Computed values

Within rev-vdW-DF2//r²SCAN+rVV10, the reaction O-H* + GeF4 → O-GeF3* + HF (first ligand exchange) on hydroxylated α-cristobalite SiO$_{2}$(101) (single silanols, 4.9 OH/nm²) (1.63 nm² cell) (remark: r2SCAN+rVV10 missed its lab check on barriers; the saddle covers only part of the step) is found to have a reaction barrier with respect to the adsorbed initial state of 0.44 eV, an energy of the transition state with respect to the infinitely separated reactants of -0.03 eV and an overall energy barrier including desorption (largest rise from any state to a subsequent one) of 0.52 eV.
Within PBEsol on HSE06 geometries, the point defect $\mathrm{Zr_{Ga}}$ in zinc-blende GaP (F-43m) (charge -1, spin 1, about Td symmetry, nucleus: P with 4 Ga at 2.35 to 2.36 Å, 9.74 Å from the atom with the most spin, mean of 12 alike) (remark: a mean over unlike nuclei or directions) is found to have a Voronoi spin population of the atom of 0.003 electrons.
The solute Co on the (100) surface of Cu (Fm-3m) (unreconstructed, with the step along [011], on the vicinal (9 -1 1) surface with terraces 11.4 Å wide, one Co per 7.6 Å of step, with Co in place of a step-edge Cu atom) was studied in GGA-PBEsol, where its atomic magnetic moment of cobalt equals 1.7 μB.
the clean Co(0001) surface after uptake of 6.3 H atoms/nm² (0.63 nm² cell) was studied in r²SCAN+rVV10 (remark: from a provisional projection), where its mean H-Co ICOHP (added H bonded to 3 Co, in an hcp hollow) equals -1.41 eV and its mean H-Co bond order ICOBI (added H bonded to 3 Co, in an hcp hollow) equals 0.20.